Simulation summary

PBEsol gives Cr3Fe3Ge2 (space group R32) a magnetic moment per atom of 0.37 μ_B/atom.
PBEsol predicts that Sc2Fe2Zn (space group Immm) has a magnetic moment per atom of 0.27 μ_B/atom.
HSE06 gives Co3AlCu2 (space group Amm2, no. 38) a magnetic moment per atom of 0.89 μ_B/atom.
v2-sregTM predicts that Fe2Ru9Cu (space group P4/mmm) (-0.75% biaxial strain in the (001) plane) has a magnetic moment per atom of 0.11 μ_B/atom.
HSE06 gives SnIrF6 (space group R-3, no. 148) (at the lattice parameters of PbIrF6) a magnetic moment per atom of 0.12 μ_B/atom.
PBEsol predicts that Mn4Co5 (space group I4/mmm) has a magnetic moment per atom of 1.88 μ_B/atom.
WC predicts that FePt2Ga (space group I4/mmm, no. 139) (uniaxially strained by +2% along [001], zero transverse strain) has a magnetic moment per atom of 0.83 μ_B/atom.
optB86b-vdW gives CdIrF6 (space group R-3) a magnetic moment per atom of 0.13 μ_B/atom.
HISS gives Mn2FePtNi8 (space group Cm, no. 8) (+1.6% (100) biaxial strain, out-of-plane dimension fixed) a magnetic moment per atom of 1.44 μ_B/atom.
HSE06 gives L12 Fe3Ga (space group Pm-3m) (spins parallel) a magnetic moment per atom of 1.95 μ_B/atom.
PBEsol gives NbMoF6 (space group P4/mmm, no. 123) (remark: doubtful: the cell isn't fully relaxed) a magnetic moment per atom of 0.17 μ_B/atom.
optPBE-vdW predicts that Mo2PdNiSi2 (space group F-43m, no. 216) has a magnetic moment per atom of 0.21 μ_B/atom.
PBEsol gives MnBAsO (space group Pmc21, no. 26) (at 3 gigapascals) a magnetic moment per atom of 0.00 μ_B/atom.
MS-B86bl predicts that Tl2MnSiS4 (space group I-42m, no. 121) has a magnetic moment per atom of 0.00 μ_B/atom.
TASK predicts that HfFe4Al8 (space group I4/mmm) has a magnetic moment per atom of 0.56 μ_B/atom.
PBEsol predicts that SrMnAs (space group P4/nmm, no. 129) (at 4.5 gigapascals) has a magnetic moment per atom of 0.65 μ_B/atom.